r2SCANh predicts that Sc2Zr3Ir3Cu2Sn2Sb3 [Imm2] has a cell volume per atom of 21 Å³ per atom. DFT-r2SCAN predicts that Cs20ReAs3S16F8 [Amm2] (remark: the magnetic order is undecided) has a magnetic moment of 0.0 μ_B/atom. r2SCAN+rVV10 gives the (01-12) surface of Li10Ca2Te3Se4 [P-3m1] a specific surface energy of 0.5 J/m2. DFT-r2SCAN gives pyrite-type CdS2 [Pa-3] a cell volume per atom of 21 Å³ per atom. DFT-r2SCAN gives Cs5Ge3 [C2] a largest site-resolved magnetic moment of 0.05 μB, a spontaneous magnetization of 0.00 T and an absolute DOS spin polarization at E_F of 0.00 %. DFT-r2SCAN predicts that Y3Zr2Sn2Sb [P4/nmm] has a ρ of 6.15 g cm⁻³, a formation energy with respect to competing phases of 2 meV per atom, a cohesive energy (E_coh) of 4.98 eV/atom and a D(E_F) of 0.46 per eV per atom. DFT-r2SCAN predicts that the (1 0 -1) surface plane of Y8AlSi2O16(AsO4) [P1] has a specific surface energy of 0.8 J/m2. r2SCAN+U ΔSCF, scaled to measurement predicts that Li4Ca3Ge2N6 [C2/m] has an estimated lowest 4f→5d absorption energy of Ce³⁺ of 1.85 eV.